Within r2SCAN+rVV10, orthorhombic Y$_{2}$Te$_{3}$ (Fddd, No. 70) (spin polarisation off) is found to have a theoretical density of 5.38 g/cm3 and an E$_{coh}$ of 4.92 eV/atom.
Within r2SCAN+rVV10, rhombohedral KNa₂GdBr₆ (R3) is found to have a theoretical density of 3.70 g/cm3, an E$_{compound}$ − E$_{competing}$ phases of 33 meV per atom and an E$_{coh}$ of 3.59 eV/atom.
CaFeO(AsO4) (C2/c) was studied in r2SCAN+U, where its theoretical density equals 4.28 g/cm3 and its E$_{compound}$ − E$_{competing}$ phases equals 12 meV per atom.
Within r2SCAN+U, triclinic Co$_{8}$(PO$_{4}$)$_{4}$BrF$_{3}$ (P1, No. 1) is found to have a theoretical density of 4.44 g/cm3 and an E$_{compound}$ − E$_{competing}$ phases of 28 meV per atom.